Computed values

- Fe2CoPd [P4/mmm], -1.5% (001) biaxial strain: DFT-PBE density of electronic states g(E) within roughly 0.2 eV on either side of the Fermi level 0.756 states/eV per atom, mean Fermi velocity ⟨vF⟩ 3.334 10⁵ m/s, spin polarization around the Fermi energy -60.72 %, largest local spin magnetic moment μ_spin 2.866 Bohr magnetons, strain energy 3.644 meV per atom, average of the two in-plane principal stresses (tension taken as positive) -2.880 GPa
- Li2PbPBi [P4mm]: DFT-PBE density of electronic states g(E) within roughly 0.2 eV on either side of the Fermi level 0.401 states/eV per atom